formula & functional & remark & exchange diffusion barrier with a surface atom [eV] \\
\hline
W adatom on pseudomorphic 2 ML Pd/Cu(100) & DFT (PBEsol) & not checked against measurements; the adatom is metastable, as it's lower once it enters or rearranges the surface; it may sink or react before it hops; the adatom is partly embedded, or the surface buckles under it; probably depends on the cell's size; the added element's arrangement is assumed & 0.344 \\
single Mo adatom on the Ta(110) surface alloy with 25 at.% Si in the outermost layer & r2SCAN+rVV10 & not checked against measurements; a lower route may have been missed; the adatom is metastable, as it's lower once it enters or rearranges the surface; it may sink or react before it hops; the added element's arrangement is assumed & 0.905 \\
a single Cu adatom on two layers of pseudomorphic Ag on Ru(0001) & r2SCAN+rVV10 & not checked against measurements; the adatom is metastable, as it's lower once it enters or rearranges the surface; it may sink or react before it hops; a lower route may have been missed; the added element's arrangement is assumed & 0.673 \\